DFT results

With r²SCAN, we obtain for the point defect Hf$_{Y}$ in PPtY [P$\bar{6}$m2] (1 in 12) a density of states within about 0.4 eV of the Fermi level of 0.344 states/eV per atom. With r²SCAN, we obtain for CoNiO$_{6}$PdRh [R3] (remark: doubtful: the gap is so narrow that the bands may be inverted) a mean electron mass of 1.76 electron masses. With r2SCAN+rVV10, we obtain for the neutral point defect Mo$_{i}$ in MoS$_{2}$Se$_{2}$Ta [P3m1] (36-atom cell) (remark: doubtful: the cells may differ in a second way, such as a distortion that only some of them made, so their differences needn't come from the stated change) a largest shift of a host atom of 2.037 Å. Calculations on a (101) thin film of Ag$_{2}$AuMg$_{3}$ (about 9 Å thick ({310} on the underlying cubic axes), with Cu for the outermost Ag) with GGA-PBEsol yield a work function of 3.70 eV. With HSE06, we obtain for Cu$_{2}$Mn$_{2}$Rb$_{2}$STe$_{3}$ [C2] (remark: not the ground state) a largest spin moment on one atom of 4.436 μB and an energy of mixing from RbCuMnTe2 and RbCuMnS2 in the I-4m2 structure of 14.57 meV/atom. With GGA-PBEsol, we obtain for a neutral Zn vacancy (next to 2 S and 2 Se) in MgZn2S2Se [Cm] (36-atom cell) (remark: doubtful: the moment doesn't fit the electron count, so bands are partly filled on this k-mesh) a net spin moment of the cell of 1.226 μB and a largest spin moment on one atom of 0.166 μB. Calculations on a neutral Sr vacancy in SrIrNiZn [R3m] (32-atom cell, from the pure elements) with MACE-MPA-0 (machine-learned potential) yield a defect formation energy of 2.61 eV. With vdW-DF3-opt2, we obtain for the (010) surface of Y6SbTe3S2 [C2/m] (18.5 Å film) (remark: doubtful: it includes the strain energy of another functional's geometry) a surface energy of 1.11 J/m². Calculations on the (101) CuIr$_{4}$ surface [I4/m] (12.8 Å film) with vdW-DF-cx yield a work function of 4.51 eV. Calculations on Hf4V4SiGe3 [Amm2] with MACE-MPA-0 (machine-learned potential) yield a highest zone-centre vibration of the computed cell of 344.0 cm⁻¹ and an energy of mixing from HfVGe and HfVSi in the I4/mmm structure of -1.421 meV/atom. With AM05, we obtain for the point defect Zr$_{Ga}$ in zincblende gallium mononitride (1 in 16) (remark: doubtful) a substitution energy of 0.18 eV. Calculations on MgO$_{3}$Pt [R3c] with BEEF-vdW yield a mean electron mass of 1.87 electron masses. Calculations on the point defect Ag$_{Bi}$ in Au$_{4}$BiInSb$_{2}$ [I4/mmm] (1 in 4) with r²SCAN yield a lattice constant a of 5.725 Å, a lattice constant c of 11.40 Å, a mean distance from the doped site to its 6 nearest neighbours of 2.793 Å and a change in volume per atom of -1.352 %. Calculations on the point defect N$_{O}$ (site 5 of 5) in H$_{2}$O$_{10}$U$_{3}$ [P$\bar{1}$] (1 in 20) with r²SCAN yield a substitution energy of 5.40 eV. With HISS+SOC, we obtain for the (001) surface of WCr [Imma] (17.0 Å film) a calculated band gap of 0.00 eV. Calculations on As$_{2}$GaIn$_{4}$Sb$_{3}$ [I$\bar{4}$m2] with PET-MAD-S 1.6 (machine-learned potential) yield a volume of 31.0 Å³ per atom.